{"formula": "triclinic Ga8 Hg1 O48 Se16 Sr3", "sg": "P1", "xc": "HSEsol", "energy of formation [eV/atom]": -1.37}
{"formula": "ZrVO4", "sg": "P2/c", "xc": "r²SCAN+rVV10", "mean electron mass [m_e]": 2.93}